Computed values

| compound | space group | case | theory | remark | result |
|---|---|---|---|---|---|
| β-Ga2O3 | C2/m | Ge on Ga's site next to a vacancy of Ga, charge 0, spin 1, on the Ga site with 4 O at a mean 1.84 Å and the Ga site with 4 O at a mean 1.84 Å, about C2h symmetry, nucleus: Ga with 4 O at 1.83 to 1.88 Å, 3.25 Å from the atom with the most spin, mean of 4 alike | DD-PBE0 on HSE06 geometries | - | nuclear quadrupole coupling constant (NQCC) of gallium-69 14.8 MHz; site spin magnetisation (Voronoi-cell integration) -0.001 electrons |
| wurtzite GaN | - | F-H pair (F_i–H_i), charge +1, spin 1/2, about C1 symmetry, nucleus: Ga with 4 N at 1.92 to 1.95 Å, 4.38 Å from the atom with the most spin | r²SCAN on HSE06 geometries | a lower, rearranged state exists | nuclear quadrupole coupling constant (NQCC) of gallium-69 5.06 MHz; site spin magnetisation (Voronoi-cell integration) 0.004 electrons |
| InGaZnO4 | P2/m | Co on Ga's site, Ga and Zn ordered in rows, charge +1, spin 3/2, about Cs symmetry, nucleus: Ga with 5 O at 1.86 to 2.14 Å, 3.32 Å from the atom with the most spin, mean of 2 alike | PBEsol on HSE06 geometries | the ground state is unsure; the sign means little, as η is near 1 | nuclear quadrupole coupling constant (NQCC) of gallium-69 -9.18 MHz |
| alpha-Al2O3 | - | Ga atom occupying an Al lattice site (GaAl), charge +1, spin 1/2, about C1 symmetry, nucleus: Ga with 5 O at 1.83 to 2.04 Å, part of the defect, 2.4 Å from the atom with the most spin | DD-PBE0 on HSE06 geometries | - | nuclear quadrupole coupling constant (NQCC) of gallium-69 24.5 MHz; site spin magnetisation (Voronoi-cell integration) 0.000 electrons |